With RPBE ΔSCF on r²SCAN+rVV10 geometries, we obtain for a surface Ta atom (bonded to 5 N, and to O of the adsorbate; 0.7 Å below the adsorbate-free surface's top heavy atom; one of 2 alike) beside intact adsorbed Mo(CO)6 on clean, distorted cubic TaN(100) surface (coverage 0.65 per nm²) (remark: its lab check passed, but had no case like this; the thin slab distorts; the surface is metastable, as it has a lower form; the slab is probably too thin, so it may be 0.4 eV off) a XPS chemical shift of Ta 4f7/2 from the substrate component of 0.04 eV.